We ran Ziman's formula (on r²SCAN's electron-phonon coupling, with PBEsol's spin-orbit correction) on RaTa7O9 (space group P4/mmm) and found that its relative temperature coefficient of the electron-phonon resistivity, d(ln ρ)/dT, at 300 K is 0.394 % per K.

We ran DFT-r2SCAN on Pd2InAl (space group P4/mmm, #123) and found that its mean atomic volume is 16 Å^3/atom.

When β-SrGe(PO4)2 is calculated with a calculation of effective masses (r²SCAN on HSE06's structure, without spin-orbit coupling), the electron effective mass for density of states calculations is 0.65 m₀, the DOS effective mass m_d* for holes is 3.56 m₀, the mean hole effective mass m_h* is 2.04 m₀, the minimum energy separation to the next conduction band for states near the CBM is 1.79 eV, the electron effective mass in the lightest direction is 0.47 m₀ and the effective electron mass m_n* in the direction of largest mass is 0.88 m₀.

When RuSi2 (space group Cmce, #64) is calculated with DFT-r2SCAN, the density is 6.25 g cm⁻³, the energy above the lowest-energy combination of other phases is -46 meV per atom and the atomization energy per atom is 5.77 eV atom⁻¹.